isolated neutral V–Cd atom pair, collision: head-on, energy: CM frame, electronic state: lowest found by scalar-relativistic ωB97M-V (remark: not checked against measurements) → r_min(E = 1000 eV) 0.604 Å, r_min(E = 3000 eV) 0.4198 Å
the gas-phase dissociative electron attachment e⁻ + Al(MeCp)Me → Al(MeCp) + CH3⁻ by PBE0-D3(BJ)//ωB97X-D3(BJ) (remark: not checked against measurements) → thermochemical threshold Eth(0 K) 1.21 eV